{"formula": "ZnPt7Ca2P3", "sg": "No. 119", "case": "neutral zinc vacancy (VZn), Zn-rich", "xc": "DFT-r2SCAN", "defect formation energy [eV]": 2.17}
{"formula": "Dy3GaO6", "sg": "Cmc21", "xc": "r2SCAN+rVV10", "shear modulus [GPa]": 71, "Young's modulus [GPa]": 186}
{"formula": "LaCCl", "sg": "No. 12", "xc": "r2SCAN+rVV10", "mean surface energy of the equilibrium shape [J/m²]": 0.25, "share of the equilibrium shape on its main form of face [%]": 70, "flatness of the equilibrium shape": 5.31, "elongation of the equilibrium shape": 1.02, "sphericity of the equilibrium shape": 0.59, "formation energy of a 5 nm particle [eV per atom]": -1.470}
{"formula": "Ag16Cu8RuO4(PO4)7", "sg": "P1", "xc": "DFT-r2SCAN", "volume [Å³ per atom]": 12.8}
{"formula": "CrRbF6", "sg": "No. 148", "xc": "r2SCAN+rVV10", "energy of formation [eV per atom]": -2.74}
{"formula": "ErTiO3Cl", "sg": "C2/m", "xc": "DFT-r2SCAN", "remark": "4f moments left out", "net moment [μB per atom]": 0.00}
{"formula": "NbTi5C3", "sg": "No. 12", "xc": "DFT-r2SCAN", "remark": "72% if the elements aren't told apart", "share of the equilibrium shape on its main form of face [%]": 48}
{"formula": "Zr4CuP", "sg": "P4/mcc", "case": "(111) surface", "xc": "DFT-r2SCAN", "surface energy [J/m²]": 1.83}